DFT results

With r2SCAN+rVV10, we obtain for tBuOH adsorbed on bare Rh(111) (adsorbed without dissociation, 1.01/nm²) a shortest bond from adsorbate O to surface Rh of 2.21 Å, a largest change in C-O bond length on adsorption of 0.034 Å and a largest change in C-C bond length on adsorption of -0.012 Å.